rev-vdW-DF2 predicts that the band of the umbrella of CH3 bonded to N (mixed with the antisymmetric deformation of CH3 bonded to N; 6 modes per cell) at the reacting site after the step O-H* + Hf(NMe2)4 → O-Hf(NMe2)3* + HNMe2 on β-Si3N4(0001) surface terminated with 6.0 OH and 6.0 NH per nm² (1.5 nm² per periodic cell) (remark: not checked against measurements; the product may have lower forms) has an IR intensity per cell from the dynamic dipole normal to the surface of 2.8 km/mol.

r2SCAN+rVV10//rev-vdW-DF2 gives the sublimation 1/2 Ti2(C5Me5)2F6(s) → TiC10F3H15(g) (molecular crystal, space group P21/c, 6 formula units per primitive cell) (remark: the same calculation in rev-vdW-DF2 missed its lab check on differences between like compounds) a sublimation energy excluding zero-point and thermal contributions of 118.4 kJ/mol and an approximate solid-to-gas enthalpy change at 298 K (static energy change − 2RT) of 113.5 kJ/mol.